r²SCAN+rVV10 gives ordered Mg0.8Zn0.2Se (#160) a bulk/shear modulus ratio of 2.86, a vl of 4.63 km s⁻¹, a transverse wave speed cT of 2.26 km s⁻¹, a mean sound speed of 2.54 km s⁻¹, a characteristic Debye temperature Θ of 257 K and a minimum lattice thermal conductivity of 0.59 W/m·K.